Calculated properties

We ran r²SCAN+rVV10 on La$_8$P$_3$OTe$_4$ (#166) and found that its R at λ = 450 nm is 26 %, its R at λ = 550 nm is 24 %, its R at λ = 633 nm is 17 % and its R at λ = 650 nm is 16 %.
When Y2Pt3GaSn4 (P-4m2) is calculated with r²SCAN, the R at λ = 450 nm is 51 %, the R at λ = 550 nm is 53 %, the R at λ = 633 nm is 52 % and the R at λ = 650 nm is 52 %.
We ran r²SCAN on CoZn$_3$ (#194) and found that its R at λ = 450 nm is 46 %, its R at λ = 550 nm is 56 %, its R at λ = 633 nm is 62 % and its R at λ = 650 nm is 63 %.
When Hf$_2$RhGa$_3$ (#8) is calculated with r²SCAN, the R at λ = 450 nm is 46 %, the R at λ = 550 nm is 49 %, the R at λ = 633 nm is 53 % and the R at λ = 650 nm is 53 %.
When La$_3$PdIn$_{12}$ (#123) is calculated with r²SCAN, the R at λ = 450 nm is 65 %, the R at λ = 550 nm is 70 %, the R at λ = 633 nm is 73 % and the R at λ = 650 nm is 73 %.
When Zn$_{11}$Sn (#141) is calculated with r²SCAN, the R at λ = 450 nm is 84 %, the R at λ = 550 nm is 84 %, the R at λ = 633 nm is 83 % and the R at λ = 650 nm is 83 %.
When SrSn4 (Imma) is calculated with r²SCAN, the R at λ = 450 nm is 72 %, the R at λ = 550 nm is 75 %, the R at λ = 633 nm is 74 % and the R at λ = 650 nm is 74 %.
We ran r²SCAN on Ru$_3$PdGa$_4$ (#47) and found that its R at λ = 450 nm is 47 %, its R at λ = 550 nm is 47 %, its R at λ = 633 nm is 47 % and its R at λ = 650 nm is 47 %.